Simulation summary

At the r2SCAN+rVV10 level, the band of the skeletal bend at CH bonded to two C and Hf (mixed with the bend of CH bonded to two C and Hf; skeletal bend at Hf bonded to five C, two N and two Si; the higher in wavenumber of 2 such; one mode per cell) at the reacting site after the step HfCp(NMe2)3 → Hf(C5H5)(NMe2)2* + NMe2* on p(2×2) asymmetric-dimer phase of bare Si(100) (slab model with a cell area of 1.2 nm²) (remark: the product may have lower forms) shows a contribution of the assigned motion to the band of 52 %. At the r2SCAN level, the recoil ejection of Cl from the surface of GaN(0001), with three Cl for every four top Ga atoms (kick along the outward normal to the Cl atom, which has 2 Cl-Ga bonds to the surface and lies 0.24 Å below the highest atom, 1.05 nm² cell at 0 K) shows a mean length of its Cl-Ga bonds to the surface before the kick of 2.48 Å, a Bader charge on the kicked Cl atom before the kick of -0.59 e and an average net atomic charge (Bader) per Ga atom bonded to it before the recoil is applied of 1.62 e. At the LAK on r2SCAN geometries level, AlN (space group P6_3mc) doped with 6.7×10²⁰ cm⁻³ of Si replacing 1.39% of the Al atoms (periodic neutral doping, host r2SCAN lattice, single mirror plane at the site, without spin-orbit coupling) (remark: not checked against measurements; another form is close in energy, and other methods may prefer it) shows a change in energy on doping of the lowest component of the split majority-spin conduction band edge of -1.205 eV, a spectral weight of the lowest majority-spin level of the split conduction band minimum of 9 %, a majority-spin energy shift due to doping of the second-lowest-lying level of the split conduction band bottom of 0.027 eV and a second-lowest split CB-edge level spectral weight, majority spin of 89 %. At the r2SCAN ΔSCF on r2SCAN+rVV10 geometries level, a surface Zr atom (bonded to 5 O, and to O of the adsorbate; 1.0 Å below the adsorbate-free surface's top heavy atom) beside intact adsorbed acetone on bare (-111) surface of monoclinic ZrO2 (at a coverage of 0.75/nm²) (remark: its lab check passed, but had no case like this; its calibration, in a metal, may not carry over; a bond of the surface opens; less sure for a transition metal in a compound) shows a Zr 3d5/2 core-level binding energy (CLBE, from the surface's pre-adsorption vacuum level, aligned to one measured peak) of 186.45 eV. According to r2SCAN-D4/SMD//B3LYP-D4, the aqueous cleavage of the Si-N bond of SiF3-NHSi(CH3)3 (a cluster model of SiCN) by HF with H3O⁺ (3 further explicit waters, etchant at 1 mol/L, its parts already together, associative path) (remark: this method missed its lab check; no saddle was found, so a constrained structure stands in for it) has an activation free energy ΔG‡ from the isolated reactants to TS1 at 25 °C (H transfer with formation of the Si-F bond) of 42.3 kJ mol⁻¹. According to r2SCAN, an In atom (with a share of the trapped electrons; neighbours O at 2.09, 2.15, 2.21 and 2.34 Å; nearest metal Zn at 2.93 Å; 2.01 Å from the defect) at an O vacancy (charge 0; the missing O was bonded to 4 In; nearest metals In at 2.0 Å, In at 2.0 Å, In at 2.5 Å, In at 2.6 Å and In at 3.3 Å) in amorphous ternary oxide containing indium and zinc in a mole ratio of 2 to 1 (remark: a learned potential made the glass; it may ionize in a larger cell; includes a lasting rearrangement of the glass) has a s-electron gain inside the atomic sphere vs. the same atom with no defect of 0.16. At the HSE06 level, Mn at a substitutional site in cubic diamond (carbon) (charge +1, spin 1, about C3v symmetry, nucleus: C with 3 C at 1.51 Å and 1 Mn at 1.77 Å, 1.77 Å from the atom with the most spin, mean of 4 alike) shows an A(¹³C) principal value (smallest in magnitude) of -20.2 MHz, an intermediate-magnitude principal value of the ¹³C hyperfine tensor of -20.2 MHz, a largest-magnitude principal value of the ¹³C hyperfine tensor of -28.5 MHz and a core contribution to A_iso(¹³C) of 7.86 MHz. According to rev-vdW-DF2 with HSE06 band edges, interstitial Ru in Bi3SbTe6 (R-3m) (an ordered alloy, with the pure elements as reservoirs) (remark: a lower state may be missing; not checked against measurements) has a formation energy with the Fermi level at midgap of 1.69 eV and a most stable charge state with the Fermi level at midgap of 2 e. At the r2SCAN + transition-state theory with a kT/h prefactor level, a regular N atom near the interface of nitrided SiO2 on the polar faces of 4H-SiC (1.2 Å into the amorphous SiO2 from interface 1, the Si face, (0001), of 4H-SiC against nitrided SiO2, total charge +1, reaction: H in a bond of the channel → H on the interface's N) (remark: one path at one site in one model; not checked against measurements) shows a log10 of the ZPE-corrected forward rate constant in s⁻¹ at 125 °C of 9.3, a log10 of the ZPE-corrected forward rate constant in s⁻¹ at 400 °C of 11.0, a zero-point-corrected log10 of the reverse reaction rate in s⁻¹ at 125 °C of -12.3 and a zero-point-corrected log10 of the reverse reaction rate in s⁻¹ at 400 °C of -1.8. At the HSE06 level, a single Si vacancy in the near-interface region of Si3N4 on (111)-oriented Si (0.7 Å into the Si from interface 1, at a site bonded to 1 N + 3 Si, Fermi level at the VBM of Si, against Si) (remark: one site in one model; the defect moves or rebonds away from this site; includes a wider rearrangement of the stack; not checked against measurements) shows a formation energy of the defect with charge q = +2 of 2.99 eV and a formation energy of the defect with charge q = +1 of 3.44 eV. According to RPBE on r2SCAN geometries, vacancy-mediated migration of palladium in ruthenium aluminide (Pm-3m, No. 221) (from Pd_Al plus V_Al, ground-state pair has Pd moved to the Ru sublattice, rich-limit chemical potentials from the elements or vanishing vacancy formation energy, competing compounds neglected) (remark: the same calculation in r2SCAN missed its lab check; a structure wasn't relaxed in its final electronic state; a lower, disordered structure isn't counted; an upper bound; the vacancy wasn't relaxed in its final electronic state; diffusion in real samples may be far faster) has a Q with thermal equilibrium vacancies (Ru-rich limit) of 4.81 eV and a Q with thermal equilibrium vacancies (Al-rich limit) of 6.08 eV. According to LAK on r2SCAN geometries, a Zn atom (bonded to 4 O; 3.49 Å from the defect) at an O vacancy (charge +2; the missing O was bonded to 1 Ga and 2 Zn; nearest metals Zn at 1.8 Å, Zn at 1.8 Å, Ga at 2.9 Å, Zn at 3.1 Å and Zn at 3.5 Å) in amorphous ternary oxide containing gallium and zinc in a mole ratio of 1 to 5 (remark: such values missed their lab check; a learned potential made the glass) has a ⁶⁷Zn C_Q of 22.3 MHz. At the PBEsol level, polar orthorhombic (Pca21) Hf0.5Zr0.5O2 with Ce on 12.5% of the cation sites (epitaxially strained to the (001) plane of the polar phase at 0% biaxial strain, in its own lowest-energy orientation, single Hf14Zr14Ce4O64 SQS) (remark: not checked against measurements) shows a shortest pseudocubic lattice parameter of 5.087 Å, an intermediate edge length of the pseudocubic cell of 5.116 Å and a longest pseudocubic lattice parameter of 5.277 Å. At the harmonic transition-state theory on optB88-vdW//rev-vdW-DF2 level, the reaction tmm* → CH2CCH2* + CH2* on Al-terminated NiAl(100) (tmm: trimethylenemethane) (remark: the same calculation in rev-vdW-DF2 missed its lab check on barriers) shows a 200 °C forward rate constant, log10(k/s⁻¹) of -6.9, a 300 °C forward rate constant, log10(k/s⁻¹) of -3.3, a 400 °C forward rate constant, log10(k/s⁻¹) of -0.8 and a 300 °C reverse rate constant per site at unit coverages, log10(k/s⁻¹) of -3.2. According to HSE06 ΔSCF on r2SCAN+rVV10 geometries, a C atom (bonded to H and 2 C) of intact adsorbed hexafluoroacetylacetone (enol) on hydroxylated wurtzite ZnO(0001) with a bridging OH density of 5.6 × 10¹⁴ cm⁻² (at a coverage of 0.92/nm²) (remark: its lab check passed, but had no case like this; the slab has an unscreened polarization field; the slab's own field lowers the top's lines by roughly 0.2 eV against the substrate's; a bond of the surface opens) has a C 1s core-level binding energy (CLBE, from the surface's pre-adsorption vacuum level, aligned to one measured peak) of 287.41 eV. At the r2SCAN level, an In atom (with a share of the trapped electrons; neighbours O at 2.17, 2.21 and 2.23 Å; nearest metal Zn at 2.85 Å; 1.56 Å from the defect) at an O vacancy holding one H (charge -1; as H on metal; the missing O was bonded to 1 In and 3 Zn; nearest metals In at 1.6 Å, Zn at 2.0 Å, Zn at 2.0 Å, Zn at 2.2 Å and Zn at 3.1 Å) in amorphous In-Ga-Zn-O (In:Ga:Zn = 2:1:3) (remark: not checked against measurements; a learned potential made the glass; it may ionize in a larger cell; metals trap two of the electrons, and in HSE06 such forms are almost never as stable as charge +1; without the cell's charged background, about 0.2 eV higher per unit of positive charge; with the core hole its sign may differ) shows an In 1s binding energy shift without final-state effects, relative to the In average in the defect-free film of 0.43 eV and an initial-state ΔBE(In 1s) vs. the same atom without the defect of 0.34 eV. According to PBEsol + transition-state theory with r2SCAN vibrations, an adsorbed Si atom on C11b WSi2(101) with Si termination (lowest-energy termination, no surface reconstruction) (remark: the same calculation in r2SCAN missed its lab check on pure metals' adatoms; this ideal face wouldn't be stable in equilibrium) has a decimal logarithm of the defect diffusivity in cm²/s for surface migration along [010] at 300 °C of -7.5. At the r2SCAN level, a pair of Cl atoms, each substituting for Mo, in molybdenum (Im-3m, No. 229) (108-site supercell, 3.01 Å apart on lattice sites 3.15 Å apart, no shared host neighbours) shows a relaxation volume difference ΔΩ_rel (pair minus sum of isolated defects) of 1.6 Å^3, a max. displacement of a matrix atom of 0.08 Å, a q_Bader(Cl), lower of 2 distinct values of -0.80 e, a higher of the 2 different partial charges on chlorine from Bader analysis of -0.78 e, a shorter of the 2 distinct Cl–Mo nearest-neighbour distances of 2.47 Å and a minimum Cl–Mo separation (largest of its 2 different values) of 2.48 Å. At the r2SCAN level, an O atom (bonded to 3 In and 1 Ga; 2.41 Å from the defect) at an O vacancy (charge 0; the missing O was bonded to 3 In and 1 Ga; nearest metals Ga at 1.6 Å, In at 2.0 Å, In at 2.6 Å, In at 2.6 Å and In at 3.6 Å) in amorphous In-Ga-Zn-O (In:Ga:Zn = 3:2:1) (remark: such values missed their lab check; a learned potential made the glass) shows a NQCC C_Q for ¹⁷O of -3.55 MHz and an electric field gradient asymmetry parameter of 0.86. According to one-shot HSE06 on r2SCAN+rVV10 orbitals and geometries, an isolated TiO2(101) slab of 6 cation layers cleaved from bulk anatase (I41/amd) (bare 2×1 slab cell with 2 N on O sites and 1 vacant O site per 39 Å² cell, dopants in the outermost cation layer) (remark: the same calculation in r2SCAN+rVV10 missed its lab check) has a dopant E_seg vs. mid-film position (favorable if negative) of -0.050 eV per N. At the HSE06 level, a Ru_i center in 4H-silicon carbide (4H polytype, charge +1, spin 1/2, about Cs symmetry, nucleus: C with 4 Si at 1.84 to 2.02 Å and 1 Ru at 2.21 Å, 2.21 Å from the atom with the most spin) shows an A(¹³C) principal value (smallest in magnitude) of 12.5 MHz, an intermediate-magnitude principal value of the ¹³C hyperfine tensor of 13.4 MHz, a largest-magnitude principal value of the ¹³C hyperfine tensor of 22.2 MHz and a core contribution to A_iso(¹³C) of -1.07 MHz. According to HSE06, Fe on Ga's site next to interstitial Li in β-Ga2O3 (C2/m) (in its lowest form at each charge) (remark: the supercell may bias an open shell's anisotropy; not checked against measurements) has a slope of the defect formation energy versus biaxial strain in the (001) plane (tensile positive) for charge state 0 of -210 meV/% and a slope of defect formation energy vs. axial tensile strain, uniaxial stress in the [100] direction, q = 0 of -103 meV/%. At the RPBE level, N atom adsorbed on bare IrO2(110) (surface coverage 0.83 /nm²) (remark: the thin slab distorts; at best metastable, as a reacted form is lower in r2SCAN+rVV10; a bond of the surface opens) shows a shortest interfacial N-Ir bond, adsorbate N to substrate Ir of 1.90 Å. According to harmonic transition-state theory on RPBE//rev-vdW-DF2, decomposition of SiIOC(CH3)(CHC(CH3)(O))* into SiOC(CH3)(CHC(CH3)(O))* and I* on the Ni/Si termination of NiSi(010) (b < a < c axis convention) (remark: the saddle has no imaginary mode on a rigid slab) has a 200 °C forward rate constant, log10(k/s⁻¹) of 5.0, a 300 °C forward rate constant, log10(k/s⁻¹) of 6.4, a 400 °C forward rate constant, log10(k/s⁻¹) of 7.4 and a 300 °C reverse rate constant per site at unit coverages, log10(k/s⁻¹) of 4.4. According to rev-vdW-DF2, the reaction AlH3(N(CH3)3)* → AlH2(N(CH3)3)* + H* on Al/Ir-terminated IrAl(110) precovered with 3.9 Al per nm² (1.02 nm² cell) (remark: the barrier may be far too high, as the path may not begin at the reactant's lowest pose; the saddle has no imaginary mode on a rigid slab; an earlier saddle may be higher) has a TS Al···H distance (bond cleavage) of 2.32 Å, a transition-state net Bader charge of the adsorbate of -1.20 e and a ZPE(TS) − ZPE(reactant state) of -0.08 eV. According to rev-vdW-DF2, an ordered monolayer of the carboxylic acid C12H24O3 (R-COOH → RCOO* + ½ H2, R = 11-hydroxyundecyl) on Au(111) (clean surface) (molecules packed at 4.58 per nm², 1 to a cell) (remark: this kind of calculation missed its lab check; such changes were mostly too negative; without the herringbone reconstruction) has a WF shift vs. uncoated substrate of -0.53 eV. At the r2SCAN level, an O atom (bonded to 1 In and 2 Ga; 3.52 Å from the defect) at interstitial H (charge -1; as H on metal; nearest metals Ga at 1.5 Å, Ga at 2.6 Å, Ga at 2.7 Å, In at 2.8 Å and Ga at 3.1 Å) in amorphous ternary oxide containing indium and gallium in a mole ratio of 1 to 5 (remark: such values missed their lab check; a learned potential made the glass; usually not the lowest form at this charge; includes a lasting rearrangement of the glass) shows a NQCC C_Q for ¹⁷O of 3.76 MHz and an electric field gradient asymmetry parameter of 0.53. According to r2SCAN, Li on Zn's site next to a vacancy of Se in zinc-blende ZnSe (F-43m) (in its lowest form at each charge) (remark: not checked against measurements) has a lowest eigenvalue of the elastic dipole tensor in charge state -1, with the Fermi level at the VBM (positive for lattice expansion) of -12.0 eV, a second-largest principal value of the elastic dipole tensor Pij at q = -1 with the Fermi level at the valence band edge (positive sign for expansion) of -6.8 eV and an elastic dipole tensor, max. principal value (q = -1, EF at VBM, > 0 for expansion) of -5.2 eV. At the DD-r2SCAN level, a W_Ti center in antiferrodistortive strontium titanate (total magnetic moment 0 μB for q = +2 and 1 μB for q = +1) (remark: depends on the cell's size; may include a distortion of the host itself; from an extrapolated curve; such barriers missed their lab check, and real ones can be far lower) shows a classical barrier for electron capture at charge state +2 (configuration-coordinate diagram) of 0.04 eV and an electron capture barrier from Marcus theory (initial charge state +2) of 0.06 eV. At the harmonic transition-state theory on optB88-vdW//rev-vdW-DF2 level, CH3OH* → CH2OH* + H* on acac-precovered Ru(10-15) (1.8 acac/nm²) (1.69 nm² cell, acac: acetylacetonate) (remark: the same calculation in rev-vdW-DF2 missed its lab check on clean surfaces' barriers) shows a 200 °C forward rate constant, log10(k/s⁻¹) of 4.0, a 300 °C forward rate constant, log10(k/s⁻¹) of 5.5, a 400 °C forward rate constant, log10(k/s⁻¹) of 6.6 and a 300 °C reverse rate constant per site at unit coverages, log10(k/s⁻¹) of 3.5. According to PBEsol on r2SCAN geometries, interstitial Mn in Ta2AlC (P63/mmc) has an atomic magnetic moment of manganese of 1.47 Bohr magnetons. According to HSE06 on r2SCAN+rVV10 geometries, GaN with dual cation substitution by Zn (8.33%) and Hf (8.33%) in the layered-hexagonal (h-BN-type) phase, layers held planar (in-plane lattice fixed to that of wurtzite (0001) at -2% biaxial strain, one Ga40Zn4Hf4N48 special quasirandom structure) (remark: this method missed its lab check) has a theoretical band-gap energy (counting any defect levels) of 2.8 eV.